## Tl4Sn5Sb8Se24 (C2/m)
r2SCAN+rVV10 results
C$_{abs}$/V of a small sphere in water (400–700 nm): 5.9 μm²/μm³
C$_{abs}$/V of a small sphere in water (700–1350 nm): 1.5 μm²/μm³

## Li8N2Se (I41md)
r2SCAN shifted to the HSE06 gap results
direct-transition absorption onset at α = 1 × 10⁴ cm⁻¹: 3.10 eV
calculated E$_{onset}$ − E$_g$: 0.10 eV
direct-transition absorption onset at α = 10 × 10⁴ cm⁻¹: 4.01 eV
coefficient of direct absorption for 589 nm light: 0.00 per μm
maximum theoretical PV efficiency for a 0.5-micrometer-thick absorber (direct absorption only): 3.5 %